A single iron impurity atom in ZrTa2N (#129) was studied in DFT-PBEsol, where its heat of solution of Fe on Ta's site equals 0.31 eV, its heat of solution of Fe on Ta's site at saturation equals 0.76 eV and its change of volume by one atom of Fe on Ta's site equals -7.4 Å³.